First-principles data

PbHfO3 (space group P4mm), at 4 GPa
functional: DFT (PBEsol)
ΔH relative to Pm-3m: -20.47 meV/atom